Computed values

Formula  Case  Theory  Remark  Result
reduced-density amorphous InGaZnO₄ (ρ = 4.75 g cm⁻³)  O atom (bonded to 3 In at 2.07 to 2.08 Å), non-defective cell, melt-quench realization 5  DFT-r2SCAN  such values missed their lab check; a learned potential made the glass  quadrupole coupling C_Q of ¹⁷O 3.60 MHz; field-gradient asymmetry η 0.32
methylated amorphous SiO₂ as a model for SiOCH, with 2.8 Si–CH₃ nm⁻² and 1.4 OH nm⁻²  reaction O-H* + Si3H8 → O-SiH2(SiH3)* + SiH4, in-plane cell area 1.45 nm², pressure of the gas 10 Pa  transition-state theory on rev-vdW-DF2//r²SCAN+rVV10  this method missed its lab check on sticking probabilities; one patch of a glass that a learned potential made; the slab may have a lower form; with estimated vibrations  log10 of the net rate per site in s⁻¹, ignoring competing reactions (150 °C) -15.4; log10 of the net rate per site in s⁻¹, ignoring competing reactions (250 °C) -12.5; log10 of the net rate per site in s⁻¹, ignoring competing reactions (350 °C) -10.6; log10 of the net rate per site in s⁻¹, ignoring competing reactions (450 °C) -9.2